Task: estimate the r²SCAN result for Ba₅V₅O₁₄ [P3̄m1].
Answer: magnetic moment 0.21 μB/atom